Computed values

monoclinic CoPtGeSi in P2_1 / GGA-PBEsol / density of states within about 0.2 eV of the Fermi level: 0.485 states/eV per atom